crystal & space group & system & method & remark & E_form [eV] \\
\hline
BaSrNiAsO6 & F-43m & neutral Ba vacancy, 40-atom cell, from the pure elements & LDA & doubtful: it includes the strain energy of another functional's geometry & 10.17 \\
ScGe2SbTe5 & P3m1 & neutral vacant Te site (next to 3 Sb), 36-atom supercell, elemental reference states & LDA & doubtful & 1.73 \\
Al2NP & P3m1 & neutral vacant Al site (3-fold site), 36-atom supercell, elemental reference states & MACE-MPA-0 (machine-learned potential) & - & 2.61 \\
2H-MoS2 & P63/mmc & neutral S vacancy, 24-atom cell, Mo-rich & PET-OMat-S+D3(BJ) (machine-learned potential) & - & 1.87 \\
HfTa2Si6 & C222 & neutral vacant Ta site, 36-atom supercell, elemental reference states & r²SCAN & - & 4.28 \\
SnPtSSe3 & Pm & neutral Pt on the Se site (site 3 of 6), 24-atom supercell, elemental reference states & SevenNet-l3i5 (machine-learned potential) & doubtful: it includes the strain energy of another functional's geometry & 0.40 \\
W2S3Te & P3m1 & neutral W on the Te site, 24-atom supercell, elemental reference states & SevenNet-l3i5 (machine-learned potential) & doubtful: it includes the strain energy of another functional's geometry & 3.70 \\
YPtBi & F-43m & neutral Pt on the Bi site, 24-atom supercell, elemental reference states & MACE-MPA-0+D3(BJ) (machine-learned potential) & - & 1.74 \\